r²SCAN molecular dynamics gives one impact of a neutral 4 eV Xe atom on clean (111)-oriented platinum surface (incident at 45° from the normal, on a line that passes 0.92 Å from Pt at the top and 1.05 Å from Pt at the top, slab at 0 K) (remark: not checked against measurements; one trajectory, not a mean) a kinetic energy retained by the reflected xenon of 2.15 eV, a ratio of outgoing to incoming kinetic energy for scattered xenon of 53.8 %, a polar exit angle θf of scattered Xe, measured from the normal of 46 degrees and a scattering angle of reflected Xe relative to the incident direction of 89 degrees.